Computed values

When a (11-20) slab of Cu3Pt [No. 166] (6.6 Å film) is calculated with r2SCAN+D3(BJ)-ATM (remark: doubtful: the k-mesh, or the interpolation on it, may be too coarse), the density of states within about 0.2 eV of the Fermi level is 0.477 states/eV per atom.
When C2MoW [No. 44] is calculated with EV93, the density of states within about 0.2 eV of the Fermi level is 0.179 states/eV per atom.
When a (1 0 0) slab of Ag3MnSe4 [No. 121] (14.6 Å film) is calculated with r2SCAN+rVV10, the density of states within about 0.2 eV of the Fermi level is 0.450 states/eV per atom, the spin polarisation near the Fermi level is 46.91 % and the largest spin moment on one atom is 3.537 μB.
When a (0 0 1) slab of Au6Cu5Ni [No. 71] (11.9 Å film) is calculated with HSE06, the density of states within about 0.2 eV of the Fermi level is 0.266 states/eV per atom.